| Crystal | Symmetry | Case | Method | Remark | Result |
|---|---|---|---|---|---|
| uncovered (111) face of CoSi₂ with a terminal silicon–cobalt–silicon trilayer | - | Cl atom (bonded to Si and Co of the surface) of reacted TaCl5 (split into Cl3Ta (on Co and Si), Cl (on Si) and Cl (on Co and Si)), at a coverage of 0.91/nm² | RPBE ΔSCF on r²SCAN+rVV10 geometries | not checked against measurements; other products may be lower | core-level Cl 2p3/2 binding-energy shift (relative to Cl bonded to Ta in gaseous TaCl5, a mean over 5 such atoms, after adding the adsorbate-free surface's work function) -2.05 eV |
| GaN, layered hexagonal, buckling suppressed by constraint, cation-site dopants Li (4.17%) and Nb (4.17%) | - | zero stress, one Ga₄₄Li₂Nb₂N₄₈ special quasirandom structure (SQS) | r²SCAN+rVV10 | - | effective coordination number of Ga 3.6; mean bond length of Ga 1.940 Å; effective coordination number of Li 3.6; mean bond length of Li 2.026 Å; effective coordination number of Nb 4.0; mean bond length of Nb 1.970 Å |
| amorphous indium-zinc oxide (1:5 In:Zn) | - | Zn atom (bonded to 4 O at 1.95 to 2.06 Å), defect-free, melt-quenched sample 6 | r²SCAN with semicore states | such values missed their lab check; a learned potential made the glass | quadrupole coupling C_Q of ⁶⁷Zn 23.2 MHz |
| clean (0001) face of α-phase Al₂O₃ | - | etch step PF3(g) → F (on 1 Al) + PF2 (on 1 Al and 1 O), with the surface's Al-O parted (PF3 breaking its P-F bond), simulation cell of 1.37 nm² | r²SCAN+rVV10 | charges from the smooth valence density | total Bader charge of the atoms that came from the gas (at the transition state) -0.20 e; total Bader charge of the atoms that came from the gas (with the products adsorbed) -0.16 e |
| V_O near the a-HfO₂/a-Al₂O₃ interface | - | layer: amorphous HfO₂, distance from interface 1: 5.5 Å, bonded atoms: 3 Hf | DFT-HSE06 | one site in one model; this method missed its lab check | isotropic Hf-177 hyperfine coupling of the atom with the most spin (charge state +1) 454.2 MHz |
| tin interstitial in amorphous Mo₂C | - | largest interstitial voids as initial sites, relaxed, arithmetic mean over sites | DFT-r2SCAN | this method missed its lab check; a learned potential made the glass; single hops understate the barrier to diffusion | barrier of the easiest single hop 1.94 eV; solution energy at the easiest hop's saddle (against bulk Sn) 4.14 eV |
| diamond cubic Si | Fd3̄m | Te–Bi defect pair (TeSi–BiSi), net spin moment: 0 μB for charge +3, 1 μB for charge +2 | DD-r²SCAN | one charge is never the lowest (negative U); the pair isn't bound at some charges | mass-weighted displacement ΔQ between the charge states (+3/+2) 3.63 amu^½ Å; largest displacement of an atom between the charge states (+3/+2) 0.26 Å |
| MgCp2 + clean Cu(100) adsorption system | - | coverage 0.99 per nm², reacted: split into MgC5H5 (on Cu) and C5H5 (on Cu), 5 Mg-C bonds opened | vdW-DF2 | the same calculation in r2SCAN+rVV10 missed its lab check; other products may be lower | reactive adsorption energy from the gas (negative if exothermic) -0.91 eV |
| amorphous In-Ga-Zn oxide (In:Ga:Zn = 5:1:3) | - | Ga atom (neighbours O at 1.82, 1.85, 1.85 and 2.00 Å; nearest metal Zn at 2.83 Å; 1.77 Å from the defect) at an O vacancy (charge +2; the missing O was bonded to 1 In, 1 Ga and 1 Zn; nearest metals Ga at 1.8 Å, Zn at 2.1 Å, In at 2.4 Å, Zn at 3.3 Å and In at 3.4 Å) | HSE06 ΔSCF on r²SCAN geometries | not checked against measurements; a learned potential made the glass; without the cell's charged background, about 0.2 eV higher per unit of positive charge | core-level Ga 2p binding-energy shift (relative to its element's mean in the defect-free film) 0.39 eV |
| adsorbate-free GaN(101̄0) | - | band of the rock of CH3 bonded to N (the 2nd highest in wavenumber of 3 such; one mode per cell) at the reacting site after the step SiMe3(NMe2) → SiMe3* + NMe2*, in-plane cell area of 1.0 nm² | DFT-PBEsol | not checked against measurements; the product may have lower forms | infrared intensity (per cell, field normal to the surface) 0.0 km/mol |
| amorphous Ga-Zn oxide (Ga:Zn = 2:1) | - | 14 O atoms (those within 4 Å of the defect) at an O vacancy (charge 0; the missing O was bonded to 3 Ga; nearest metals Ga at 1.6 Å, Ga at 1.7 Å, Zn at 3.4 Å, Zn at 3.4 Å and Ga at 3.5 Å) | DFT-r2SCAN | not checked against measurements; a learned potential made the glass; includes a lasting rearrangement of the glass | mean initial-state O 1s binding-energy shift (relative to the same atoms without the defect) 0.12 eV |
| rutile SnO₂ | - | vanadium-for-Sn substitution, net spin moment: 0 μB for charge +1, 1 μB for charge 0 | DFT-r2SCAN | - | mass-weighted displacement ΔQ between the charge states (+1/0) 1.45 amu^½ Å; largest displacement of an atom between the charge states (+1/0) 0.09 Å |